First-principles data

crystal	symmetry	functional	result
NpRb<sub>2</sub>I<sub>4</sub>Cl<sub>2</sub>	C2/m	HSE06 hybrid DFT	calculated lowest direct bandgap 2.33 eV
monoclinic Na₂CaPbO₄	P2/m	HSE06 hybrid DFT	calculated lowest direct bandgap 2.64 eV; calculated E<sub>gap</sub> with SO coupling 2.47 eV; calculated smallest same-k valence-to-conduction gap with SOC 2.64 eV
PtMgO<sub>3</sub>	Cmcm	HSE06 hybrid DFT	calculated lowest direct bandgap 3.61 eV; calculated E<sub>gap</sub> with SO coupling 3.36 eV; calculated smallest same-k valence-to-conduction gap with SOC 3.65 eV
CuKP<sub>2</sub>Se<sub>5</sub>	P2<sub>1</sub>/c	HSE06 hybrid DFT	calculated lowest direct bandgap 2.33 eV; calculated E<sub>gap</sub> with SO coupling 2.32 eV